Simulation summary

- monoclinic Hf₂Ag₃CuP₄ (space group Cm): DFT (r2SCAN) formation enthalpy -0.51 eV per atom
- K2CdGeO4 (space group I-4): r2SCAN+D3(BJ)-ATM formation enthalpy -1.79 eV per atom
- rhombohedral Cu₆PtPdCd₃Mg (space group R3m): DFT (r2SCAN) formation enthalpy -0.20 eV per atom
- tetragonal AgCdY₁₀ (space group I4/mmm): DFT (LDA) formation enthalpy -0.10 eV per atom
- hexagonal In₃AuSr₃Ge₂ (space group P-62m): DFT (r2SCAN) formation enthalpy -0.66 eV per atom
- tetragonal ZnW₂Ti₃ (space group P4/mmm): hybrid DFT (HSE06) (remark: doubtful: it includes the strain energy of another functional's geometry) formation enthalpy 0.01 eV per atom
- rhombohedral SnAu₂Sb (space group R-3m): r2SCAN+SOC (remark: doubtful: it includes the strain energy of another functional's geometry) formation enthalpy -0.05 eV per atom
- tetragonal Cu₂PdY₃ (space group P4/mmm): DFT-PBEsol formation enthalpy -0.43 eV per atom
- orthorhombic Pd₂Ni₂Pt₄Mg (space group Imm2): hybrid DFT (HSE06) (remark: doubtful) formation enthalpy -0.41 eV per atom
- Ti2NbSi6 (space group C222): hybrid DFT (HSE06) (remark: doubtful: it includes the strain energy of another functional's geometry) formation enthalpy -0.60 eV per atom
- InAlS2 (space group C2): PET-OMat-S (machine-learned potential) (remark: doubtful: it relaxed to a cell whose proportions differ from the given one's by over 8%) formation enthalpy -0.80 eV per atom
- LaCoC2 (space group Cc): hybrid DFT (HSE06) (remark: doubtful: it includes the strain energy of another functional's geometry) formation enthalpy -0.24 eV per atom
- orthorhombic Sr₃SiO (space group Imma): DFT (LDA) (remark: doubtful: it includes the strain energy of another functional's geometry) formation enthalpy -1.52 eV per atom
- rhombohedral CuNiF₆ (space group R-3): DFT-PBEsol formation enthalpy -1.48 eV per atom
- orthorhombic Al₂Ga₂PAs₃ (space group Pmm2): hybrid DFT (HSE06) formation enthalpy -0.56 eV per atom
- orthorhombic Ta₆CN₅ (space group Amm2): DFT-PBEsol formation enthalpy -1.21 eV per atom